double perovskite MgO<sub>6</sub>Pb<sub>2</sub>Te (Fm-3m, cubic) | TPSS | CBM effective mass: 0.47 mₑ
Pb3Ti2SnO9 (P4/mmm), at 12 GPa | r²SCAN | CBM effective mass: 0.71 mₑ
CoIrRuSi<sub>6</sub> (P3m1, trigonal) | PET-OMat-S (machine-learned potential) | bulk modulus: 165 GPa
CoTlNa₃O₃ (Cc) | PBE+U | average volume per atom: 17.0 A^3/atom
Mo<sub>6</sub>S<sub>8</sub>Sb (R-3, rhombohedral), +1.5% isotropic strain within the (0001) plane | r²SCAN | density of states within about 0.4 eV of the Fermi energy: 0.384 states/eV per atom | strain energy per atom: 3.351 meV per atom | half-trace of the in-plane stress tensor (compression negative): 1.846 GPa
ordered Sn<sub>0.2</sub>Si<sub>0.8</sub>C (I-4m2, tetragonal), +0.75% isotropic strain within the (001) plane | GFN1-xTB (tight binding) | average volume per atom: 11.8 A^3/atom
BiTe (R-3m, rhombohedral), +2.25% isotropic strain within the (0001) plane | GGA-PBE | density of states within about 0.2 eV of the Fermi energy: 0.606 states/eV per atom
MgAl2S2Se2 (R-3m) | PBE+D3(BJ) | frequency of the lowest Γ-point optical mode (negative values denote imaginary frequencies): 41.27 1/cm | average high-frequency dielectric constant: 5.431 | static refractive index n(0) averaged over directions: 2.330 | double refraction (n<sub>e</sub> − n<sub>o</sub>): -0.080
SnTe<sub>4</sub>W (P-6m2, hexagonal) | DFT-LDA | average volume per atom: 26.2 A^3/atom
NaO<sub>6</sub>ScZr<sub>2</sub> (Pmm2, orthorhombic) | SevenNet-l3i5 (machine-learned potential) (remark: without LO-TO splitting) | highest optical phonon frequency at Γ: 760 1/cm
Al<sub>3</sub>NP<sub>2</sub> (I-4m2, tetragonal) | PW91 | orientationally averaged effective hole mass (harmonic average): 0.361 mₑ | VRH shear modulus G: 55.68 GPa | VRH Young's modulus: 140.9 GPa | single-crystal elastic constant C11: 189.8 GPa | single-crystal elastic constant C12: 45.80 GPa
ordered BiTa<sub>0.5</sub>Nb<sub>0.5</sub>O<sub>4</sub> (Pm, monoclinic) | optB88-vdW (remark: doubtful: it includes the strain energy of another functional's geometry) | ΔH<sub>f</sub>: -2.26 eV atom⁻¹
Ti2GeO6 (C222), +2.4% uniaxial strain along [100] | GGA-PBEsol | frequency of the lowest Γ-point optical mode (negative values denote imaginary frequencies): -32.32 1/cm | average high-frequency dielectric constant: 3.238 | static refractive index n(0) averaged over directions: 1.800
B4N3Sb (Imm2) | DFT-LDA (remark: doubtful: it includes the strain energy of another functional's geometry) | ΔH<sub>f</sub>: 0.01 eV atom⁻¹
ReTiS₂Se₂ (P-6m2) | PET-OMat-S (machine-learned potential) (remark: doubtful: it includes the strain energy of another functional's geometry) | ΔH<sub>f</sub>: -0.60 eV atom⁻¹
GaSn (Imm2, orthorhombic) | GGA-PBE | unit cell dimension a: 5.499 Å | unit cell dimension b: 16.63 Å | cell parameter along the c axis: 3.137 Å | density: 6.547 g/cm^3 | ⟨d<sub>NN</sub>⟩: 2.845 Å | shortest Sn nearest-neighbor distance: 2.902 Å
SSeW, 2D sheet, in-plane uniaxial ε = +3%, ⊥ shortest lattice translation | GFN1-xTB (tight binding) | strain energy per atom: 8.655 meV per atom | σ<sub>2D</sub> (uniaxial, tensile positive): 2.939 N/m
CrFePdPt (Pmm2, orthorhombic) | SevenNet-0 (machine-learned potential) | ΔH<sub>f</sub>: -0.17 eV atom⁻¹
Ca<sub>2</sub>NbO<sub>6</sub>Ru (P4/mmm, tetragonal), pressure: 1.5 GPa | GGA-PBE | total magnetic moment per atom: 0.00 Bohr magnetons per atom
Co2GeSi (P21/m) | SevenNet-0 (machine-learned potential) | average volume per atom: 12.4 A^3/atom
MoS<sub>3</sub>Ti (P2<sub>1</sub>/m, monoclinic) | GGA-PBEsol | density of states within about 0.2 eV of the Fermi energy: 0.339 states/eV per atom
In6Te3Se2S, sheet | r²SCAN | E<sub>vac</sub> − E<sub>CBM</sub>: 4.21 eV
Cr3Mn3Ge2 (P-6m2) | GGA-PBE | total magnetic moment per atom: 0.50 Bohr magnetons per atom
Al<sub>2</sub>C<sub>4</sub>Ta<sub>3</sub>Ti<sub>3</sub> (P-3m1, trigonal) | PET-MAD-S 1.6 (machine-learned potential) | frequency of the lowest Γ-point optical mode (negative values denote imaginary frequencies): 56.79 1/cm